DFT results

According to mBJ, the lead niobium oxide Pb<sub>3</sub>Nb<sub>2</sub>O<sub>8</sub> (space group C2) has a directionally averaged hole effective mass (harmonic mean) of 1.323 m_0.

According to PBE, ordered Na<sub>2</sub>S<sub>0.5</sub>Se<sub>0.5</sub> (space group Amm2) has a directionally averaged hole effective mass (harmonic mean) of 0.476 m_0.